Simulation summary

Compound & Space group & System & Method & Remark & Result \\
\hline
amorphous Ga-Zn oxide (Ga:Zn = 5:1) & - & O atom (bonded to 2 Ga and 1 Zn; to 2 Ga and 2 Zn without the defect; 2.84 Å from the defect) at an O vacancy (charge +2; the missing O was bonded to 3 Ga; nearest metals Ga at 2.0 Å, Ga at 2.1 Å, Ga at 2.7 Å, Ga at 2.7 Å and Zn at 3.2 Å) & HSE06 on r2SCAN geometries & such values missed their lab check; a learned potential made the glass & quadrupole coupling C_Q of ¹⁷O -5.17 MHz \\
low quartz (SiO$_2$) & - & Hf-Hf pair (Hf$_{Si}$–Hf$_{Si}$), charge +1, spin 1/2, about C1 symmetry, nucleus: O with 1 Si at 1.61 Å and 1 Hf at 1.90 Å, 2.51 Å from the atom with the most spin & r2SCAN on HSE06 geometries & in a test radical the isotropic part was over 25% off the all-electron value & isotropic ¹⁷O hyperfine coupling a -9.64 MHz; axial ¹⁷O hyperfine coupling b (A∥ = a + 2b) -11.1 MHz \\
reaction of HCl with Ga(OH)F(H$_2$O)–OGa(OH)$_2$(H$_2$O) (model compound for Ga$_2$O$_3$) that cleaves the Ga–O linkage in aqueous solution & - & 3 extra explicit H2O, [preassociated etchant] = 1 M, via initial coordination of the entering group to the metal & PBE0-D3(BJ)/SMD//B3LYP-D4 & this method missed its lab check; includes the metal's uptake of water; the metal may hold too few waters; forms with a further bridge, which can be much lower, were left out & Gibbs energy of the reactant complex relative to the separated reactants (25 °C) -48.1 kJ/mol; Gibbs energy of the first transition state relative to the separated reactants (Ga-Cl forms, 25 °C) -9.4 kJ/mol; Gibbs energy of the second transition state relative to the separated reactants (Ga-O breaks, 25 °C) -2.7 kJ/mol; Gibbs energy of the product complex relative to the separated reactants (25 °C) -28.6 kJ/mol \\
amorphous TiSi2O6 & - & one Ne atom, at one cell's bottleneck, in a ring of 1 Ti, 7 Si and 8 O atoms, centred 1.75 Å from the nearest atom of the undisturbed glass, closest contact Ne to O 2.46 Å, at the transition state & r2SCAN+rVV10 & a learned potential made the glass & harmonic wavenumber of the guest with the glass held still (highest mode) 240 cm-1; harmonic wavenumber of the guest with the glass held still (2nd highest mode) 180 cm-1 \\
the reaction Ru(chd)(CO)3* → Ru(chd)(CO)2* + CO* on Al-terminated RuAl(100) precovered with 1.2 chd per nm² & - & 1.61 nm² cell, chd: 1,3-cyclohexadiene & r2SCAN+rVV10//rev-vdW-DF2 & the same calculation in rev-vdW-DF2 missed its lab check on clean surfaces' barriers; the saddle has no imaginary mode on a rigid slab; DFT didn't follow the whole path & activation barrier from the adsorbed reactant 0.88 eV \\
clean (001)-oriented monoclinic HfO$_2$ surface & - & C atom (in C2H5; bonded to 2 H and C, and to Hf of the surface) of reacted AlEt3 (split into C4H10Al (on Hf and O) and C2H5 (on Hf)), surface coverage 0.95 nm⁻² & HSE06 ΔSCF on r2SCAN+rVV10 geometries & its lab check passed, but had no case like this; the surface is metastable, as it has a lower form; other products may be lower & core-level C 1s binding energy (from the vacuum level of the adsorbate-free surface, calibrated to one measured line) 288.53 eV \\
β-Ga2O3 & C2/m & Ca on Ga's site next to Cl on O's site, in its lowest form at each charge & DD-r2SCAN & not checked against measurements & relaxation volume (charge 0) 21.5 Å³; slope of the formation energy with tensile biaxial strain in the (001) plane (charge 0) -327 meV/%; slope of the formation energy with tensile strain under uniaxial stress along [100] (charge 0) -70 meV/% \\
TS1 for NH3-assisted Si–N hydrolysis of Si(OH)3-NHSi(OH)3 (Si3N4 cluster model) in water & - & 3 further explicit waters, etchant at 1 mol/L, associative path; at this point: Si-O forms and H transfer & B3LYP-D4/C-PCM & - & Si-N distance (bond to the leaving group) 1.729 Å; magnitude of the imaginary frequency 292 cm-1; Si-O distance (forming bond) 2.129 Å; angle between the forming bond and the bond to the leaving group 83 degrees \\